At the HSE06+D3 level, sulfurous oxychloride [P2_1/c] shows a calculated band gap of 5.13 eV.